When a Ga atom (bonded to 4 O; 3.82 Å from the defect) at an O vacancy holding two H (charge 0; as two H on metals; the missing O was bonded to 2 Ga and 1 Zn; nearest metals Zn at 1.8 Å, Ga at 2.0 Å, Ga at 2.2 Å, In at 3.6 Å and Zn at 3.7 Å) in InGaZnO4 quenched into the amorphous state at 270 K ps⁻¹ is calculated with LAK on r2SCAN geometries (remark: such values missed their lab check; a learned potential made the glass; includes a lasting rearrangement of the glass), the nuclear quadrupole coupling constant C_Q of ⁷¹Ga is -4.2 MHz.